Calculated properties

Hf3Os2Pt7 (space group P4/mmm) by r²SCAN => shear modulus 130 GPa, Young's modulus 334 GPa
TiAl3-type VPt<sub>3</sub> by r²SCAN => shear modulus 118 GPa, Young's modulus 308 GPa
NaMnO<sub>2</sub> (space group I4<sub>1</sub>/amd) by r²SCAN+U => shear modulus 77.8 GPa, Young's modulus 190 GPa
HfGa<sub>3</sub> (space group Pm-3m) by GGA-PBE => shear modulus 28 GPa, Young's modulus 78 GPa
NiAs-type TiTe, no spin by r²SCAN => shear modulus 49 GPa, Young's modulus 124 GPa
CsCdAuS<sub>2</sub> (space group Cccm) by r²SCAN+rVV10 => shear modulus 11 GPa, Young's modulus 30 GPa
Cs2TlMoF6 (space group Fm-3m) by r²SCAN => shear modulus 13 GPa, Young's modulus 36 GPa
Pd<sub>6</sub>AuCd (space group P-6m2) by r²SCAN => shear modulus 44 GPa, Young's modulus 122 GPa
La3MnP3Se (space group R3m) by r²SCAN => shear modulus 31 GPa, Young's modulus 80 GPa
YCr<sub>2</sub>Si<sub>2</sub> (space group I4/mmm) by r²SCAN => shear modulus 70.6 GPa, Young's modulus 172 GPa
KNaV<sub>2</sub>N<sub>4</sub> (space group Pmma) by r²SCAN+rVV10 => shear modulus 41 GPa, Young's modulus 107 GPa
Li<sub>4</sub>NpO<sub>5</sub> (space group I4/m) by r²SCAN => shear modulus 59 GPa, Young's modulus 146 GPa
bcc Ta by GGA-PBE => shear modulus 65 GPa, Young's modulus 175 GPa [expt.: shear modulus = 69.2 GPa (bcc), Young's modulus = 186 GPa (bulk)]
SrRuZnP<sub>2</sub> (space group P4/nmm) by r²SCAN => shear modulus 30 GPa, Young's modulus 79 GPa
TlAuTe (space group P2<sub>1</sub>3) by r²SCAN+rVV10 => shear modulus 1 GPa, Young's modulus 4 GPa
UCo<sub>4</sub>B<sub>4</sub> (space group P4<sub>2</sub>/nmc), no spin by r²SCAN => shear modulus 110 GPa, Young's modulus 291 GPa